Calculated properties

Q: What does ωB97M-V//ωB97X-D3(BJ) give for the reactant complex of the gas-phase protolysis MoOCl4 + CH3CH2OH → MoO(CH3CH2O)Cl3 + HCl (singlet) (remark: not checked against measurements)?
A: The enthalpy relative to the separated reactants at 298 K is -70.5 kJ mol⁻¹.

Task: estimate the PBE0-D3(BJ)//ωB97X-D3(BJ) result for the product complex of the gas-phase protolysis Ta((CH3)3CN)(N(CH3)2)3 + (CH3)2NNH2 → Ta(CH3N(CH3)NH)((CH3)3CN)(N(CH3)2)2 + HN(CH3)2 (singlet) (remark: not checked against measurements).
Answer: enthalpy relative to the separated reactants at 298 K -67.2 kJ mol⁻¹

Task: estimate the r2SCAN-D4//ωB97X-D3(BJ) result for the reactant-side complex in the gas-phase protolytic ligand exchange RhF6 + CH3CH(CH3)OH → Rh(CH3CH(CH3)O)F5 + HF (spin-3/2 state) (remark: not checked against measurements).
Answer: enthalpy relative to the separated reactants at 298 K -80.4 kJ mol⁻¹

Task: estimate the PW6B95-D3(BJ)//ωB97X-D3(BJ) result for the product complex of the gas-phase ligand exchange Ti(N(CH3)2)3Cp + AlCl3 → Ti(N(CH3)2)3Cl + AlCpCl2 (singlet) (remark: not checked against measurements).
Answer: enthalpy relative to the separated reactants at 298 K -55.8 kJ mol⁻¹